compound & space group & case & functional & result \\
\hline
LiNi$_2$PbF$_9$ & C2/c, No. 15 & - & DFT (r2SCAN) & magnetization M 0.22 Bohr magnetons per atom \\
tetragonal Ba₂CuTeO₆ & I4/m & on the lattice of Sr2CuTeO6 & SevenNet-0 (machine-learned potential) & bulk elastic modulus 140 GPa \\